DFT results

| Compound | System | Method | Remark | Segregation energy from a substitutional site in bulk IrAl (negative if bound) [eV] |
|---|---|---|---|---|
| Cu substituting for Ir at the Σ5 (310)[001] symmetric tilt grain boundary in IrAl with the CsCl structure | substituting for Ir 1.3 Å from the boundary plane, one solute atom per 0.85 nm² | DFT-r2SCAN | not checked against measurements | -0.44 |